First-principles data

Within r²SCAN shifted to the HSE06 gap, rhombohedral Cu4S16Sn7 in R3m is found to have a n⊥c (λ = 589 nm) of 3.03 and a refractive index nc at 589 nm of 2.95.